Computed values

Task: estimate the r²SCAN+rVV10 result for NaLi2I2Br (space group #36).
Answer: electron effective mass along a 0.37 m₀, effective mass of electrons along the crystallographic b axis 0.38 m₀ and effective electron mass in the c direction 0.38 m₀

Q: What does r2SCAN give for RuPt2 (space group #71)?
A: The unscreened intraband plasma energy is 6.89 eV, the unscreened plasma energy (minimum over polarisation directions) is 6.53 eV, the plasmonic quality factor −ε_1/ε_2 at 633 nm is 0.70, the total solar absorptance of an opaque surface is 23 %, the light transmittance τ_v of a 10 nm layer is 10 % and the hyperbolic bandwidth is 0.00 eV.

Q: What does r²SCAN shifted to the HSE06 gap give for LiPb(CO3)2 (space group #148)?
A: The real part of the refractive index at 589 nm with the electric field perpendicular to c is 2.76 and the n (E ∥ c, λ = 589 nm) is 2.26.

Task: estimate the r2SCAN result for K3AsF6 (space group P21/c).
Answer: hole effective mass along the b axis 6.7 m₀, hole effective mass at 18° from the c* axis 9.9 m₀ and effective hole mass along a direction 18° from the a axis 10 m₀